DFT results

Formula  System  Method  Result
orthorhombic CoSb2  +2% strain applied along the [010] axis  DFT (PBEsol)  near-Fermi-level density of states (DOS, window half-width ≈ 0.2 eV) 0.314 states/eV per atom; strain energy 5.570 meV atom⁻¹; uniaxial stress σ (positive in tension) 4.528 GPa
TiSnSe4  sheet, +0.75% biaxial strain in its plane  DFT (PBE)  near-Fermi-level density of states (DOS, window half-width ≈ 0.2 eV) 0.205 states/eV per atom